DFT results

[rev-vdW-DF2] the reaction CO* → C* + O* on Mo(110) precovered with 7.1 CO per nm², 1.12 nm² cell (remark: this method missed its lab check on clean surfaces' barriers; the barrier may be too high, as the path starts above the reactants' lowest state; any barrier to entering the layer is left out): transition-state energy relative to the gas-phase reactant = -0.48 eV
[RPBE//rev-vdW-DF2] reaction Ru(dmbd)(CO)3* → Ru(dmbd)(CO)2* + CO* on Ru(0001) precovered with 7.5 O per nm², 1.59 nm² cell, dmbd: 2,3-dimethylbutadiene: transition-state energy relative to the gas-phase reactant = 0.82 eV, change in transition-state energy from the clean surface, with both energies relative to the gas = 1.77 eV
[rev-vdW-DF2] loss of one F atom from adsorbed SiH2F2 to the Rh(211) surface, leaving SiH2F* and F* (remark: this method missed its lab check; it probably has a faster way to split; only an estimate, as no saddle converged; a reactant or product has no intact minimum): transition-state energy relative to the gas-phase reactant = -1.03 eV